Computed values

## InGa6P7 (R3m)
DFT-PBEsol results
transverse speed of sound in a polycrystal: 3.373 km/s
elastic Debye temperature: 405.2 K

## Bi2GaO4F (C2/m)
DFT-PBEsol results
transverse speed of sound in a polycrystal: 2.071 km/s
elastic Debye temperature: 294.6 K

## CaMg3Se4 (Pm-3m)
PET-OMAD-S (machine-learned potential) results
transverse speed of sound in a polycrystal: 3.070 km/s
elastic Debye temperature: 363.6 K

## K3Au3H4F2 (Cm)
DFT-r2SCAN results
transverse speed of sound in a polycrystal: 0.788 km/s
elastic Debye temperature: 95.76 K